Calculated properties

amorphous InGaZnO4 (cooled at 3 K/ps), O atom (bonded to 2 Ga and 1 Zn at 1.81 to 1.93 Å), defect-free, quenched sample 3 by HSE06 on r²SCAN geometries (remark: such values missed their lab check; a learned potential made the glass) -> quadrupole coupling C_Q of ¹⁷O 5.46 MHz